Within DFT (PBEsol), Co$_{2}$GeNi$_{2}$Si$_{3}$ in #6 is found to have a cell volume per atom of 11.9 A^3/atom.
ErS in #216 was studied in DFT (PBE), where its a-axis lattice constant equals 6.222 angstrom, its ρ equals 5.497 g/cm³, its average nearest-neighbor distance equals 2.694 angstrom, its minimum distance from Er to its nearest neighbors equals 2.694 angstrom and its longest Er–X distance (X = first-shell neighbor) equals 2.694 angstrom. When ErS (Fm-3m) is measured, the density is 8.38 g/cm³.
Re2Se3Te in P-3m1 was studied in PBE+D3(BJ), where its density of electronic states g(E) within roughly 0.4 eV on either side of the Fermi level equals 0.737 states/eV per atom, its arithmetic mean of the Voigt and Reuss shear moduli equals 29.65 GPa, its isotropic Young's modulus in the Voigt–Reuss–Hill (VRH) scheme equals 71.88 GPa, its C11 equals 91.19 GPa, its C12 equals -0.83 GPa and its C13 equals 30.98 GPa.
Within LAK, ordered AlAs$_{0.5}$Sb$_{0.5}$ in #115 (remark: without LO-TO splitting) is found to have a highest optical phonon frequency at Γ of 364 cm-1.
CTi in #156 was studied in rVV10, where its density of electronic states g(E) within roughly 0.2 eV on either side of the Fermi level equals 0.510 states/eV per atom.
MgNb$_{2}$O$_{9}$Sr$_{3}$ in #164 was studied in RPBE (remark: doubtful), where its directional harmonic mean hole mass ⟨1/m$_{h}$*⟩⁻¹ equals 1.297 m0.
Within MACE-MPA-0 (machine-learned potential), MnFe2Ni3 in C2/m (remark: without LO-TO splitting) is found to have a highest optical phonon frequency at Γ of 261 cm-1.
Within DFT (PBE), ilmenite CdO$_{3}$Sn in #148 is found to have an E$_{form}$ of -1.43 eV atom⁻¹.